First-principles data

r2SCAN+rVV10//rev-vdW-DF2 predicts that CH3NH(ads) → CH2NH(ads) + H(ads) on Al-terminated Ni2Al3(10-11) (remark: not checked against measurements) has a ΔrE for separately adsorbed species of 0.07 eV.
optB88-vdW//rev-vdW-DF2 predicts that Al(CH3)2Cl2_ads + Cu_ads → Al(CH3)Cl2_ads + Cu(CH3)_ads on the θ-CuAl2(101) surface terminated by both Al and Cu (remark: this method puts whole depositions too far uphill) has a ΔrE for separately adsorbed species of -0.02 eV.